We ran CCSD(T)//ωB97X-D3(BJ) on the loss of NCO from ZrCl₃(NCO) to give ZrCl₃ in the gas phase (remark: not checked against measurements) and found that its bond cleavage energy at 0 K is 5.07 eV.